Within GGA-PBE, a sheet of HfSnS2Te2 (uniaxial ΔL/L_0 = -1.5% along the in-plane direction orthogonal to a shortest lattice vector) (remark: doubtful) is found to have a work function Φ of 5.2 eV. A sheet of SnTaS2Te2 was studied in GGA-PBEsol, where its work function Φ equals 4.9 eV. A sheet of TiSe2 was studied in GGA-PBEsol, where its work function Φ equals 5.3 eV. A sheet of Zr3GeSSe7 was studied in GGA-PBEsol (remark: doubtful), where its work function Φ equals 5.7 eV. Within r2SCAN+SOC, a sheet of CuC2N2Se2 is found to have a work function Φ of 5.3 eV. Within optB88-vdW, a sheet of AlGaMgS4 (remark: doubtful) is found to have a work function Φ of 7.7 eV. Within GGA-PBEsol, a sheet of VMoO5 (uniaxial ΔL/L_0 = -2% along the in-plane direction orthogonal to a shortest lattice vector) is found to have a work function Φ of 5.5 eV. Within GGA-PBEsol, a sheet of WHfS3Se (remark: doubtful) is found to have a work function Φ of 6.1 eV. Within vdW-DF-cx, a sheet of Ta2W2MoS10 is found to have a work function Φ of 5.9 eV. A sheet of TiOBr was studied in DFT-LDA, where its work function Φ equals 5.1 eV. A sheet of WReS4 (-2% uniaxial strain in its plane, at right angles to a shortest lattice vector) was studied in r2SCAN meta-GGA, where its work function Φ equals 4.3 eV. Within DFT-LDA, a sheet of InSc3SeTe5 (remark: doubtful) is found to have a work function Φ of 5.0 eV.